Computed values

r2SCAN0 gives RbLiCl2 [Cmcm, no. 63] a calculated band gap E_g of 7.7 eV.
As measured, P3N5 (γ, Imm2) has a density of 3.65 g/cm³. r2SCAN+rVV10 gives α-triphosphorus pentanitride [C2/c, no. 15] (non-spin-polarized) a volumetric mass density of 2.76 g/cc and a cohesive energy of 4.79 eV per atom.
r2SCAN+rVV10 gives LaP2 (lanthanum diphosphide) [P21/c, no. 14] (non-spin-polarized) a ΔH_f of -1.3 eV per atom.
r²SCAN predicts that BeCN2 [Cc, no. 9] has a ΔH_f of -0.5 eV per atom.
r2SCAN+rVV10 predicts that TlInAs2 [Cmmm, no. 65] has a mean atomic volume of 31 Å^3/atom.
r2SCAN+rVV10 gives MnAuNbS4 [P3m1, no. 156] a volumetric mass density of 6.04 g/cc, a formation energy ΔE_cp relative to the most competing phases of 24 meV atom⁻¹, a cohesive energy of 4.63 eV per atom and a density of states at the Fermi level of 0.39 per eV per atom.
r²SCAN gives Ga3WN5 [R3m, no. 160] a mean atomic volume of 11 Å^3/atom.
r²SCAN predicts that MgVCrCuZnSn [Cm] has a volumetric mass density of 6.45 g/cc, a formation energy ΔE_cp relative to the most competing phases of 68 meV atom⁻¹, a cohesive energy of 3.17 eV per atom and a density of states at the Fermi level of 0.22 per eV per atom.
r²SCAN gives the (111) facet of Ba2Si(BF4)2F6 [C2/m, no. 12] a surface formation energy of 0.3 J/m^2.
r²SCAN predicts that the (02-21) facet of Sr2Mg3ZnP4 [P-3m1, no. 164] has a surface formation energy of 0.6 J/m^2.
r²SCAN gives Zr5B4 [P-6m2] a volumetric mass density of 6.29 g/cc, a formation energy ΔE_cp relative to the most competing phases of 15 meV atom⁻¹, a cohesive energy of 6.61 eV per atom and a density of states at the Fermi level of 0.41 per eV per atom.
r²SCAN gives Ni2Pd3Cu [P4/mmm] a ΔH_f of 0.0 eV per atom.
r²SCAN predicts that AuSn5Ge [P3m1, no. 156] (non-spin-polarized) has a mean atomic volume of 30 Å^3/atom.
r2SCAN+U predicts that MnVO4 [Imma, no. 74] has an energy gain of the most stable altermagnetic configuration over the lowest non-altermagnetic one of -0.7 meV per magnetic atom.
r²SCAN gives Ru5PdGa6 [Immm, no. 71] a mean atomic volume of 14 Å^3/atom.
r2SCAN+U gives Cu2Ni2O5 [C2/m, no. 12] a volumetric mass density of 6.17 g/cc and a density of states at the Fermi level of 0.133 per eV per atom.
r2SCAN+rVV10 gives Bi2TeSe6 [R-3m, no. 166] a volumetric mass density of 6.53 g/cc, a formation energy ΔE_cp relative to the most competing phases of 113 meV atom⁻¹ and a cohesive energy of 2.78 eV per atom.
r²SCAN predicts that the (100) facet of Rb2HgSn [Cmcm, no. 63] has an ionization potential of 1.7 eV.
r2SCAN+rVV10 gives (NO2)Cu2F5 [C2/c, no. 15] a magnetization M of 0.0 μ_B/atom.
As measured, FeRh (Pm-3m) has a saturation moment per atom of 1.85 μB (CsCl-type, polycrystal, 52.0 at.% Rh; high-temperature ferromagnetic phase, extrapolated to 0 K, magnetization). r²SCAN gives B2 FeRh [Pm-3m] a magnetization M of 2.2 μ_B/atom.
r2SCANh gives Ba13Se9S3 [R3] a calculated band gap E_g of 0.1 eV.
r2SCAN+rVV10 predicts that Nd2Pd3Sb4 [Pnma] has a mean atomic volume of 23 Å^3/atom.
r2SCAN+rVV10 predicts that Cs10CrAs14O4I2 [P1, no. 1] has a bulk modulus of 12 GPa.
r2SCAN+rVV10 predicts that MgCoTe3 [P21, no. 4] has a volumetric mass density of 5.72 g/cc, a formation energy ΔE_cp relative to the most competing phases of 113 meV atom⁻¹, a cohesive energy of 3.28 eV per atom and a density of states at the Fermi level of 0.18 per eV per atom.
r²SCAN predicts that V3Mn3Ga2 [Pn-3m] has a bulk modulus of 111 GPa.
r2SCAN+rVV10 predicts that Ca5P3 [P63/mcm] has a mean atomic volume of 24 Å^3/atom.
r²SCAN predicts that Ti4Ta7Mn [P4/mmm, no. 123] has a magnetization M of 0.0 μ_B/atom.
r2SCAN+U gives RbCuCoF6 [P1, no. 1] a ΔH_f of -2.3 eV per atom.
r²SCAN gives Cu12ZrV4Se16 [I-43m] a mean atomic volume of 22 Å^3/atom.
r2SCAN+rVV10 gives SnReCl6 [P-3, no. 147] a mean atomic volume of 28 Å^3/atom.
r²SCAN gives NiPd4Hg3 [P4/mmm, no. 123] a mean atomic volume of 16 Å^3/atom.
r2SCAN+rVV10 predicts that CuInZrTe4 [Cm] has a magnetization M of 0.0 μ_B/atom.